r²SCAN run on CuPtAsSe2 (Cmc21) finished: occupation n_4p per As atom = 3.2, occupied As 4p band centre relative to E_F = -4.68 eV, occupation n_4p per Se atom = 4.5, occupied Se 4p band centre relative to E_F = -4.03 eV
r²SCAN run on Pd13As2 (P-1, No. 2) finished: occupation n_4d per Pd atom = 9.3, occupied Pd 4d band centre relative to E_F = -2.57 eV, occupation n_4s per As atom = 1.6, occupied As 4s band centre relative to E_F = -12.20 eV, occupation n_4p per As atom = 3.2, occupied As 4p band centre relative to E_F = -5.22 eV
r²SCAN run on ZnC4O4·2H2O (C2/c, No. 15) finished: occupation n_3d per Zn atom = 10, VBM-referenced center of mass of the occupied Zn 3d partial DOS = -3.58 eV, occupation n_1s per H atom = 0.4, VBM-referenced center of mass of the occupied H 1s partial DOS = -6.98 eV, occupation n_2p per C atom = 2.3, VBM-referenced center of mass of the occupied C 2p partial DOS = -4.58 eV
r2SCAN+rVV10 run on Sr2MnAs2 (Cmc21, No. 36) finished: occupation n_3d per Mn atom = 5.4, VBM-referenced center of mass of the occupied Mn 3d partial DOS = -2.82 eV, occupation n_4s per As atom = 1.8, VBM-referenced center of mass of the occupied As 4s partial DOS = -9.67 eV, occupation n_4p per As atom = 4.8, VBM-referenced center of mass of the occupied As 4p partial DOS = -1.50 eV
r2SCAN+rVV10 run on monoclinic Na3YCl6 (P21/c) finished: occupation n_4d per Y atom = 1.6, occupation n_3p per Cl atom = 5.6, VBM-referenced center of mass of the occupied Cl 3p partial DOS = -1.06 eV
r2SCAN+U run on NaTlUCl6 (P-31c, No. 163) finished: occupation n_6s per Tl atom = 2.0, VBM-referenced center of mass of the occupied Tl 6s partial DOS = -3.45 eV, occupation n_6p per Tl atom = 0.6, occupation n_6d per U atom = 2.1, occupation n_5f per U atom = 2.7, VBM-referenced center of mass of the occupied U 5f partial DOS = -0.81 eV
r²SCAN run on Y4Ga2O9 (Pbcn) finished: occupation n_2p per O atom = 4.9, VBM-referenced center of mass of the occupied O 2p partial DOS = -1.79 eV
r²SCAN run on Hf4BN2 (Cmcm, No. 63) finished: occupation n_5d per Hf atom = 2.7, occupied Hf 5d band centre relative to E_F = -3.00 eV, occupation n_2p per B atom = 2.6, occupied B 2p band centre relative to E_F = -2.54 eV, occupation n_2p per N atom = 4.1, occupied N 2p band centre relative to E_F = -5.38 eV
r²SCAN run on Mg8In5Ga (I-4, No. 82) finished: occupation n_5s per In atom = 1.6, occupied In 5s band centre relative to E_F = -5.46 eV, occupation n_5p per In atom = 3.0, occupied In 5p band centre relative to E_F = -2.59 eV, occupation n_4s per Ga atom = 1.7, occupied Ga 4s band centre relative to E_F = -5.83 eV
r²SCAN run on Rh6PdPt2 (P42/mnm, No. 136) finished: occupation n_4d per Rh atom = 8.2, occupied Rh 4d band centre relative to E_F = -2.99 eV, occupation n_4d per Pd atom = 9.2, occupied Pd 4d band centre relative to E_F = -3.41 eV, occupation n_5d per Pt atom = 8.8, occupied Pt 5d band centre relative to E_F = -3.87 eV
r2SCAN+U run on Sr2Ti2O5 (Cc, No. 9) finished: occupation n_3d per Ti atom = 2.2, VBM-referenced center of mass of the occupied Ti 3d partial DOS = -3.57 eV, occupation n_2p per O atom = 5.1, VBM-referenced center of mass of the occupied O 2p partial DOS = -4.83 eV
r²SCAN run on Ag2RuF6 (C2/m, No. 12) finished: occupation n_4d per Ag atom = 9.9, VBM-referenced center of mass of the occupied Ag 4d partial DOS = -1.93 eV, occupation n_4d per Ru atom = 5.6, VBM-referenced center of mass of the occupied Ru 4d partial DOS = -3.94 eV, occupation n_2p per F atom = 5.6, VBM-referenced center of mass of the occupied F 2p partial DOS = -5.16 eV
r2SCAN+rVV10 run on K3PrEr2Se6 (C2/m, No. 12) finished: occupation n_3p per K atom = 6.0, VBM-referenced center of mass of the occupied K 3p partial DOS = -13.13 eV, occupation n_5d per Pr atom = 1.8, occupation n_5d per Er atom = 1.8, occupation n_4p per Se atom = 4.9, VBM-referenced center of mass of the occupied Se 4p partial DOS = -1.53 eV
r²SCAN run on Zn3In5 (Cmmm, No. 65) finished: occupation n_3d per Zn atom = 10, occupied Zn 3d band centre relative to E_F = -7.60 eV, occupation n_5s per In atom = 1.3, occupied In 5s band centre relative to E_F = -5.01 eV, occupation n_5p per In atom = 2.2, occupied In 5p band centre relative to E_F = -3.72 eV
r2SCAN+rVV10 run on C28H30MnN4O8 (P-1) finished: occupation n_2p per C atom = 2.6, VBM-referenced center of mass of the occupied C 2p partial DOS = -6.37 eV, occupation n_2p per O atom = 4.8, VBM-referenced center of mass of the occupied O 2p partial DOS = -5.04 eV
r²SCAN run on Ca2LaAgF8 (I4/mmm, No. 139) finished: occupation n_2p per F atom = 5.7, VBM-referenced center of mass of the occupied F 2p partial DOS = -3.71 eV
r²SCAN run on LiGd4AuO8 (Cmmm, No. 65) finished: occupation n_5d per Gd atom = 1.2, VBM-referenced center of mass of the occupied Gd 5d partial DOS = -2.51 eV, occupation n_4f per Gd atom = 7.1, VBM-referenced center of mass of the occupied Gd 4f partial DOS = -2.40 eV, occupation n_5d per Au atom = 8.7, VBM-referenced center of mass of the occupied Au 5d partial DOS = -4.53 eV
r²SCAN run on Sr2Ag3Ga (Fmmm) finished: occupation n_4d per Ag atom = 9.9, occupied Ag 4d band centre relative to E_F = -4.96 eV, occupation n_4s per Ga atom = 1.6, occupied Ga 4s band centre relative to E_F = -6.11 eV, occupation n_4p per Ga atom = 2.9, occupied Ga 4p band centre relative to E_F = -1.71 eV
r²SCAN run on Y8CuGe5 (I-4, No. 82) finished: occupation n_4p per Ge atom = 3.2, occupied Ge 4p band centre relative to E_F = -1.93 eV
r²SCAN run on UNi2Ge2 (I4/mmm, No. 139) finished: occupation n_4s per Ge atom = 1.3, occupied Ge 4s band centre relative to E_F = -9.41 eV, occupation n_4p per Ge atom = 2.9, occupied Ge 4p band centre relative to E_F = -3.60 eV
r2SCAN+rVV10 run on Rb3ZnBr6 (Cmc21, No. 36) finished: occupation n_4p per Rb atom = 6.0, occupied Rb 4p band centre relative to E_F = -9.77 eV, occupation n_3d per Zn atom = 10, occupied Zn 3d band centre relative to E_F = -5.69 eV, occupation n_4p per Br atom = 5.6, occupied Br 4p band centre relative to E_F = -1.67 eV
r²SCAN run on Ca2Zn4In3Al (P-4m2, No. 115) finished: occupation n_3p per Al atom = 2.8, occupied Al 3p band centre relative to E_F = -2.92 eV
r²SCAN run on AgZn2Ga8 (P-1) finished: occupation n_4d per Ag atom = 9.7, occupied Ag 4d band centre relative to E_F = -5.51 eV, occupation n_3d per Zn atom = 9.9, occupied Zn 3d band centre relative to E_F = -7.88 eV, occupation n_4s per Ga atom = 1.2, occupied Ga 4s band centre relative to E_F = -5.92 eV
r²SCAN run on W2Co21B6 (Fm-3m, No. 225) finished: occupation n_5d per W atom = 5.0, occupied W 5d band centre relative to E_F = -3.54 eV, occupation n_3d per Co atom = 7.8, occupied Co 3d band centre relative to E_F = -2.65 eV, occupation n_2p per B atom = 2.9, occupied B 2p band centre relative to E_F = -4.76 eV
r2SCAN+rVV10 run on Cs2NaScBi2 (Ibam, No. 72) finished: occupation n_5p per Cs atom = 6.0, VBM-referenced center of mass of the occupied Cs 5p partial DOS = -9.61 eV, occupation n_3d per Sc atom = 1.6, VBM-referenced center of mass of the occupied Sc 3d partial DOS = -1.05 eV, occupation n_6s per Bi atom = 1.8, VBM-referenced center of mass of the occupied Bi 6s partial DOS = -9.77 eV
r²SCAN run on Ag3Pd3IrO8 (C2/m, No. 12) finished: occupation n_4d per Ag atom = 9.8, occupied Ag 4d band centre relative to E_F = -2.97 eV, occupation n_4d per Pd atom = 8.3, occupied Pd 4d band centre relative to E_F = -3.06 eV, occupation n_5d per Ir atom = 6.5, occupied Ir 5d band centre relative to E_F = -4.01 eV
r²SCAN run on ZnH2Se2O8 (P21/c, No. 14) finished: occupation n_2p per O atom = 4.9, VBM-referenced center of mass of the occupied O 2p partial DOS = -2.50 eV
r2SCAN+rVV10 run on Rb2Sc2US6 (C2/m) finished: occupation n_3p per S atom = 4.8, VBM-referenced center of mass of the occupied S 3p partial DOS = -2.85 eV
r²SCAN run on Ca4MgZn (P4/mmm, No. 123) finished: occupation n_3d per Zn atom = 10, occupied Zn 3d band centre relative to E_F = -7.13 eV
r2SCAN+U run on Ca2CuRuO6 (C2) finished: occupation n_3d per Cu atom = 9.0, occupied Cu 3d band centre relative to E_F = -4.79 eV, occupation n_4d per Ru atom = 5.5, occupied Ru 4d band centre relative to E_F = -4.65 eV, occupation n_2p per O atom = 5.1, occupied O 2p band centre relative to E_F = -2.99 eV
r²SCAN run on HfZr2As2 (P4/mbm, No. 127) finished: occupation n_4p per As atom = 3.7, occupied As 4p band centre relative to E_F = -4.46 eV
r²SCAN run on SrCuP (P63/mmc, No. 194) finished: occupation n_3d per Cu atom = 9.8, occupied Cu 3d band centre relative to E_F = -3.51 eV, occupation n_3p per P atom = 4.7, occupied P 3p band centre relative to E_F = -3.32 eV